Formula; Theory; Remark; Valence band lineup (film measured from the substrate) [eV]; Conduction band lineup (film measured from the substrate) [eV]
Pmc21 AlInN2(010) [wurtzite (10-10)] on C2/c BiVO4(010); r2SCAN+rVV10 with HSE06 band edges; -; 1.05; 0.424
P42/nmc HfO2(100) on P4/nmm SnO(001); r2SCAN+rVV10 with HSE06 band edges; -; -2.97; 3.09
P-4m2 InGaAs2(100) [zincblende (110)] on F-43m VFeSb(110); r2SCAN+rVV10 with HSE06 band edges; -; -0.231; -1.12
Pm-3m RbCaF3(100) on Pm-3m KHgF3(100), lattice match 2; r2SCAN+rVV10 with HSE06 band edges; -; -2.44; 4.11
C2/m CuNbO3(021) on P63mc PbI2(0001) [4H polytype]; r2SCAN+rVV10 with HSE06 band edges; -; 0.171; 0.213
Pmn21 Cu2CdSiS4(110) on R-3m RbTbS2(10-11); r2SCAN+rVV10 with HSE06 band edges; 4f levels left out; 0.503; -0.264
Fm-3m GeTe(100) on F-43m InP(100), lattice match 2; r2SCAN+rVV10 with HSE06 band edges; -; 0.741; -0.359
Fm-3m CaO(100) on P2/c ScTaO4(11-1); r2SCAN+rVV10 with HSE06 band edges; -; 0.856; 0.375
P63/mmc MnTe(0001) on Pnma SrGd2O4(100); r2SCAN+rVV10 with HSE06 band edges; 4f levels left out; 0.0779; -3.94
Aem2 Bi2TeO5(100) on R3m MoS2(0001); r2SCAN+rVV10 with HSE06 band edges; -; -0.473; 1.20
Pm-3m SrTiO3(110) on F-43m ZnTe(110), lattice match 2; r2SCAN+rVV10 with HSE06 band edges; -; -2.60; -1.29
Fm-3m RbCl(110) on C2/m Lu2Si2O7(010); r2SCAN+rVV10 with HSE06 band edges; -; -0.662; -1.09